formula, symmetry, functional, result
trigonal CeKMo₂O₈, No. 164, r2SCAN+U, magnetic moment on the cerium atom 0.95 μB
orthorhombic BeKMnTe₃, No. 63, r2SCAN+rVV10, magnetic moment on the manganese atom 4.13 μB
NiMnS3, R-3, r2SCAN, magnetic moment on the nickel atom -1.26 μB; magnetic moment on the manganese atom 2.70 μB; magnetic moment on the sulfur atom -0.16 μB
rhombohedral Ni₃PdTi₄, No. 166, r2SCAN, magnetic moment on the palladium atom 0.04 μB
K3Mg2MnF9, P-3m1, r2SCAN+U, magnetic moment on the manganese atom 4.25 μB
C18H26CuN4O8S2, P-1, r2SCAN+rVV10, magnetic moment on the copper atom 0.64 μB
tetragonal Ga₂MnNi, No. 123, r2SCAN, magnetic moment on the manganese atom 3.29 μB; magnetic moment on the nickel atom -0.09 μB; magnetic moment on the gallium atom -0.06 μB
Rb3Cu2VCl9, P-3m1, r2SCAN+U+rVV10, magnetic moment on the copper atom 0.33 μB; magnetic moment on the vanadium atom 1.78 μB
Sr4Cu, I4/m, r2SCAN, magnetic moment on the copper atom 0.04 μB
tetragonal FeRu₅V₄, No. 123, r2SCAN, magnetic moment on the iron atom 3.35 μB
In2CrF8, C2/m, r2SCAN+U, magnetic moment on the chromium atom 3.09 μB
monoclinic CrBr₂·2H₂O, No. 12, r2SCAN+U+rVV10, magnetic moment on the chromium atom 3.12 μB
tetragonal Ga₂MnRh, No. 123, r2SCAN, magnetic moment on the manganese atom 3.21 μB; magnetic moment on the rhodium atom -0.22 μB; magnetic moment on the gallium atom -0.07 μB
monoclinic CdCl₆CuLi₂, No. 15, r2SCAN+U, magnetic moment on the copper atom 0.64 μB
trigonal CaEu₃Nb₂O₉, No. 164, r2SCAN, magnetic moment on the niobium atom 0.04 μB
monoclinic Fe₃NiP₄, No. 6, r2SCAN, magnetic moment on the nickel atom 0.14 μB